{"compound": "ordered MoSe0.5Te1.5", "space_group": "No. 156", "system": "uniaxially strained by -1% along [11-20]", "method": "HSE06@PBE", "theoretical min. direct gap [eV]": 1.482}
{"compound": "SMoO6", "space_group": "P4212", "method": "DFT-LDA", "formation energy from the elements [eV atom⁻¹]": -1.40}
{"compound": "W3Mo2Fe5P6", "space_group": "Cm", "method": "GGA-PBE", "maximum site-projected spin moment [μB]": 1.750}
{"compound": "ordered ScTa0.5Nb0.5O4", "space_group": "No. 3", "method": "GGA-PBEsol", "formation energy from the elements [eV atom⁻¹]": -3.23}